{"compound": "alpha-Al2O3", "space_group": "R-3c", "system": "Pt on Al's site, charge +2, spin 1/2, about C1 symmetry", "method": "r2SCAN on HSE06 geometries", "net unpaired spin on all aluminum atoms combined [electrons]": 0.00, "net unpaired spin on all oxygen atoms combined [electrons]": 0.66, "net unpaired spin on all platinum atoms combined [electrons]": 0.34}
{"compound": "aluminium nitride (AlN)", "system": "(Zr(Al)–Ga(Al)) defect complex, charge 0, spin 1/2, about Cs symmetry", "method": "hybrid DFT (HSE06)", "net unpaired spin on all aluminum atoms combined [electrons]": 0.16, "net unpaired spin on all gallium atoms combined [electrons]": 0.01, "net unpaired spin on all nitrogen atoms combined [electrons]": 0.22, "net unpaired spin on all zirconium atoms combined [electrons]": 0.60}